{"compound": "aluminium niobate (AlNbO4)", "space_group": "I41md", "system": "(110) face, 9.1 Å thick film", "method": "vdW-DF2", "theoretical band gap [eV]": 2.7}
{"compound": "O7Sc2V2", "space_group": "C2/m", "system": "(010) face, 8.9 Å thick film", "method": "HSE06", "remark": "doubtful: the cells may differ in a second way, such as a distortion that only some of them made, so their differences needn't come from the stated change", "theoretical band gap [eV]": 2.2}